CaCu (space group Cmcm) was studied in r²SCAN, where its average Bader volume of Ca equals 16.3 Å^3 and its average Bader volume of Cu equals 30.9 Å^3.